Calculations on substitutional Al on the Ge or Si site at the SiO2/Si0.75Ge0.25(001) heterointerface (impurity sheet density 1.66×10¹⁴ cm⁻²) with r2SCAN (remark: an idealized interface; this method failed its lab check) yield an interfacial segregation energy relative to bulk Si0.75Ge0.25 of -0.92 eV. Calculations on Pt dopant on the interfacial Ti site of the TiN(001)/InP(001) contact (impurity sheet density 1.43×10¹⁴ cm⁻²) with r2SCAN (remark: the contact is strongly strained; an idealized interface; this method failed its lab check on Si and Ge) yield an interfacial segregation energy relative to bulk TiN of -4.22 eV. Calculations on In_Si substitutional impurity at the NiSi(101)∥Si(111) interface (impurity sheet density 1.95×10¹⁴ cm⁻²) with r2SCAN (remark: an idealized interface; this method failed its lab check) yield an energy change on moving the impurity from bulk silicon to the interface of -1.45 eV, an interfacial segregation energy relative to bulk NiSi of -1.07 eV, an impurity energy in bulk NiSi relative to bulk silicon of -0.37 eV and a ΔΦ_Bn (doped − undoped) of 0.10 eV. Calculations on N substituting for Ge or Si at the NiSi0.5Ge0.5(010)/Si0.5Ge0.5(001) interface (impurity sheet density 0.81×10¹⁴ cm⁻²) with r2SCAN (remark: another sort of site lies lower; an idealized interface; this method failed its lab check) yield an interfacial segregation energy relative to bulk Si0.5Ge0.5 of -1.90 eV, an interfacial segregation energy relative to bulk NiSi0.5Ge0.5 of -2.67 eV and a ΔΦ_Bn (doped − undoped) of -0.02 eV.